1. farringtonite-type cobalt phosphate (space group P2₁/c, no. 14): r²SCAN+U B/G 2.51, longitudinal wave speed cL 5.93 km/s, speed of sound (transverse waves) 3.03 km/s, average sound velocity 3.39 km/s, Debye temp. 437 K, amorphous limit of the lattice thermal conductivity 1.3 W/m-K
2. Au3Sb2 (space group Ibam): r2SCAN volume-specific absorption cross-section σ_abs/V of a small sphere in H₂O (400–700 nm) 14 μm²/μm³, volume-specific absorption cross-section σ_abs/V of a small sphere in H₂O (700–1350 nm) 3.4 μm²/μm³
3. SrNi₅Sb₃ (space group Cmcm, no. 63): r2SCAN mean net atomic charge of Sr from Bader analysis 1.41 e, mean net atomic charge of Ni from Bader analysis -0.19 e, mean net atomic charge of Sb from Bader analysis -0.16 e
4. SrGaO(BO₃) (space group Pccn, no. 56): HSE06 calculated Eg^dir 5.73 eV, calculated electronic band gap Eg with SOC included 5.73 eV
5. silver fluoride (space group P6̄m2, no. 187): r²SCAN shifted to the HSE06 gap calculated absorption threshold measured from the band-gap energy 1.15 eV, direct absorption edge (α = 10 μm⁻¹) 3.67 eV, absorption coefficient at 589 nm from direct transitions 0.00 per μm, ideal solar cell efficiency for a 0.5 μm thick absorber with direct absorption only 5.0 %
6. Cs₂ZrAs₂ (space group Ibam, no. 72): r²SCAN+rVV10 volume 39.6 Å³ per atom
7. Rb₂SiTe₂Se (space group C2/m, no. 12): r²SCAN+rVV10 CBM effective mass 0.89 m0
8. TaNbW4Mo2 (space group P-4m2): r2SCAN EFG Vzz (Ta) -1.03 ×10²¹ V/m², EFG asymmetry parameter η at the Ta site 0.00, magnitude of CQ(Ta) 79.3 MHz, highest-frequency Ta NQR line 17.0 MHz, EFG Vzz (Nb) 0.29 ×10²¹ V/m², EFG asymmetry parameter η at the Nb site 0.00
9. Ba₄PbO₅ (space group I4, no. 79): r2SCAN ρ 6.73 g/cm^3
10. FeIr₃ (space group Pmmn, no. 59): r2SCAN mean net atomic charge of Fe from Bader analysis 0.84 e, mean net atomic charge of Ir from Bader analysis -0.28 e
11. K₃Ce₂PaS₆ (space group C2/m, no. 12): r²SCAN+rVV10 bulk resistivity times mean free path along the axis where the product is largest 135 ×10⁻¹⁶ Ω m², charge-current spin polarization Pj 83 %
12. TaCoGe (space group F-43m): r2SCAN B0 206 GPa
13. PtCu5Au4 (space group P4/mmm): r2SCAN reflectivity at 450 nm 54 %, reflectivity at 550 nm 63 %, reflectivity at 633 nm 65 %, reflectivity at 650 nm 67 %
14. TlFe₂Br₆Cl₂ (space group P3̄, no. 147): r²SCAN+U+rVV10 absolute value of the spin moment μS at the Tl site (SOC included) 0.20 μB, absolute value of the spin moment μS at the Fe site (SOC included) 3.76 μB, absolute value of the spin moment μS at the Cl site (SOC included) 0.19 μB, total spin moment (SOC included) 9.00 μB per formula unit
15. RbSb (space group P2₁/c, no. 14): r²SCAN+rVV10 conduction-band effective mass along b 0.31 m0, electron effective mass perpendicular to the ab plane 0.74 m0, me*[100] 0.78 m0
16. La2ZnAl (space group Pmm2): r2SCAN number of electrons in occupied 3p states per Al atom 2.2, DOS-weighted average of E − EF over occupied Al 3p states -1.50 eV
17. SrV₃O₉ (space group C222₁, no. 20): r2SCAN volume 17.0 Å³ per atom
18. MgPt₄Ga₂Al (space group R3̄m, no. 166): r2SCAN partial DOS of Pt 5d states at EF per eV and Pt atom 0.18, partial DOS of Ga 4s states at EF per eV and Ga atom 0.048, partial DOS of Ga 4p states at EF per eV and Ga atom 0.21, partial DOS of Al 3p states at EF per eV and Al atom 0.12
19. BaCu(SeO₃)₂ (space group Pmn2₁, no. 31): r²SCAN+U calculated Eg^dir 2.24 eV
20. C15 LuFe2 (space group Fd-3m): r2SCAN mean net atomic charge of Lu from Bader analysis 1.35 e, mean net atomic charge of Fe from Bader analysis -0.67 e
21. La2Ni2SbP (space group P-6m2): r2SCAN modulus of elasticity in shear 40.4 GPa, elastic modulus 107 GPa, Poisson's coefficient ν 0.32, ρ 7.01 g/cm^3, bulk modulus 95.6 GPa, universal elastic anisotropy (AU) 0.12
22. Ba₂Zn₃InGe₄ (space group P4̄m2, no. 115): r2SCAN (remark: metallic, and in good metals electrons carry most of the heat) B/G 1.66, longitudinal wave speed cL 4.04 km/s, speed of sound (transverse waves) 2.33 km/s, average sound velocity 2.59 km/s, Debye temp. 272 K, amorphous limit of the lattice thermal conductivity 0.60 W/m-K
23. C₆H₁₃NO₄ (space group P2/c, no. 13): r²SCAN+rVV10 average QTAIM atomic volume of C 7.9 Å3, average QTAIM atomic volume of H 5.5 Å3, average QTAIM atomic volume of O 17.4 Å3, average QTAIM atomic volume of N 7.3 Å3
24. Sc₄ZrP₅ (space group Immm, no. 71): r2SCAN free-carrier plasma energy without interband screening 3.51 eV, minimum unscreened ħω_p over polarizations 2.81 eV, lowest plasmon excitation energy 18.01 eV, absorptance averaged over the solar spectrum in the opaque limit 58 %, visible light transmission (VLT) through a 10 nm film 33 %, width of the hyperbolic region 0.00 eV